First-principles data

* C2 Mg1 (P4₂/mnm, tetragonal), biaxially strained by -1.5% in the (100) plane: HLE17 hole effective mass (harmonic mean over directions) 2.640 m₀